Simulation summary

[r2SCAN+rVV10] a single Fe adatom on bare AlN(10-10): adatom–N bond length (shortest) at the lowest-barrier diffusion transition state = 2.09 angstrom, perpendicular height at the transition state for the most favourable hop, referenced to the clean surface's highest atom = 1.50 angstrom, Bader charge at the transition state for the most favourable hop = 0.07 e, adatom spin moment magnitude (Hirshfeld) at the lowest-barrier hopping saddle point = 3.78 μB